trigonal HgZn₂S₂Se [P3m1], Mg at the Hg position (Mg_Hg), 1 in every 4 substituted; DFT (PBEsol); energy of substitution -2.52 eV
monoclinic KMnCl₃ [P2₁/m]; MACE-MPA-0 (machine-learned potential) (remark: not the ground state); Hill shear modulus 5.65 GPa; VRH Young's modulus 14.74 GPa; Hill-averaged Poisson ratio 0.304; longitudinal sound velocity vl (polycrystalline) 3.123 km/s; speed of sound (shear waves, polycrystal) 1.657 km/s; Debye temperature from elastic constants 173.0 K
HfLiAu3Hg [Cm]; MACE-MPA-0 (machine-learned potential); Debye temperature from elastic constants 158.8 K
alpha-SnO [P4/nmm], Br at the O position (Br_O), 1 in every 16 substituted; r2SCAN+rVV10; DOS near EF (about ±0.4 eV) 0.109 states/eV per atom
Rb4SSe [R-3m], (11-20) surface, 8.3 Å film; PET-MAD-S 1.6 (machine-learned potential); surface formation energy 0.28 J m-2
rhombohedral ScCu₄P₂ [R3̄m], (112̄0) surface plane, 5.9 Å thick layer; r2SCAN+rVV10; surface formation energy 1.51 J m-2
wurtzite CdSe [P6₃mc]; HLE17; calculated largest energy gap near the Fermi level 1.529 eV; calculated energy gap between occupied and unoccupied states 1.529 eV; vs experimental value: band gap 1.75 eV (wurtzite, 300 K)
rhombohedral Mg₂InN [R3̄m], (112̄0) surface plane, 9.6 Å thick layer; optB88-vdW (remark: doubtful: it includes the strain energy of another functional's geometry); surface formation energy 1.26 J m-2
tetragonal Pd₅BiSe₂ [I4/mmm], 2D sheet, thickness of 3 layers; r2SCAN+D3(BJ); DOS near EF (about ±0.2 eV) 0.532 states/eV per atom
cubic ordered RuGe₀.₅Si₀.₅ [Fm3̄m], Co at the Ru position (Co_Ru), 1 in every 16 substituted; r2SCAN meta-GGA; lattice parameter along the a axis 5.910 angstrom; average distance from the dopant site to its 8 nearest neighbors 2.535 angstrom; volumetric strain based on volume per atom -0.627 %
trigonal ZrPt₃Se₅Te₃ [P3m1], neutral Se vacancy (V_Se) (site 3 of 5), 36 atoms/cell; r2SCAN+rVV10 (remark: doubtful: the result may have an error that comes from the set-up or the analysis); mean radial displacement of the defect's first coordination shell (positive outward) -0.041 angstrom
monoclinic In₆PSb₅ [C2]; DFT-LDA (remark: doubtful: it includes the strain energy of another functional's geometry); E_form -0.10 eV atom⁻¹
orthorhombic Y₂Pt₃PdGa₄ [C222], Ge at the Ga position (Ge_Ga) (site 2 of 3), 1 in every 12 substituted; DFT-LDA (remark: doubtful: it includes the strain energy of another functional's geometry); energy of substitution 0.15 eV
orthorhombic RbCu₂Br₃ [Cmcm], neutral Cu vacancy (V_Cu), 24 atoms/cell; HSE06 hybrid DFT; calculated largest energy gap near the Fermi level 3.122 eV; calculated energy gap between occupied and unoccupied states 0.147 eV; net μ_spin per cell 1 Bohr magnetons; largest local magnetic moment (spin contribution) 0.186 Bohr magnetons
tetragonal ordered LiTiPtAl₀.₇₅Ga₀.₂₅ [I4mm]; HSE06 hybrid DFT (remark: doubtful: it includes the strain energy of another functional's geometry); mixing enthalpy with respect to P4/nmm LiTiPtGa and P4/nmm LiTiPtAl 0.695 meV/atom
tetragonal Nb₅Ru₃ [P4/mmm], (1 1 0) surface plane, 11.2 Å thick layer; r2SCAN+SOC; DOS near EF (about ±0.2 eV) 0.902 states/eV per atom